Computed values

We ran r²SCAN+U+rVV10 on Br6 Rb2 Ti1 V1 (P-3m1) and found that its largest site-resolved magnetic moment is 2.55 μB, its saturation magnetic polarisation Js is 0.00 T and its min(E_non-FM) − EFM is -0.9 meV per magnetic atom.